Computed values

According to r2SCAN meta-GGA, the (10-10) surface of Sc4Pd2AuGa in R-3m (4.0 Å film) has a specific surface energy of 1.43 J/m^2.

According to HISS, the O3 Te1 (10-10) surface in R-3c, rhombohedral (7.2 Å thick film) has an electron affinity (EA) of 7.03 eV.

According to optB86b-vdW, the Mn1 Mo1 V2 (110) surface in Fm-3m, cubic (6.2 Å thick film) has a DOS near EF (about ±0.2 eV) of 1.182 states/eV per atom, a spin polarization P close to the Fermi level of -12.89 % and a maximum atom-resolved spin moment of 1.499 Bohr magnetons.

According to SOGGA, the (001) surface of MnPt2Zn8 in Immm (10.5 Å film) (remark: not the ground state) has an electron work function of 4.41 eV.

According to MVS, the neutral Li_i defect in H1 La1 O1 in R-3m, rhombohedral (supercell of 24 atoms) has a total magnetization of the cell of 1.001 Bohr magnetons and a maximum atom-resolved spin moment of 0.051 Bohr magnetons.

At the HSE06 hybrid DFT level, Be3 Hg1 S3 Te1 in R3m, rhombohedral shows an incompressibility of 73 GPa.

According to r2SCAN meta-GGA, the (110) surface of Ir5Pt in P4/mmm (5.8 Å film) has a DOS near EF (about ±0.2 eV) of 1.296 states/eV per atom.

According to DFT-LDA, the C1 Ge2 Si3 (11-20) surface in P3m1, trigonal (5.5 Å thick film) has an electron work function of 5.07 eV.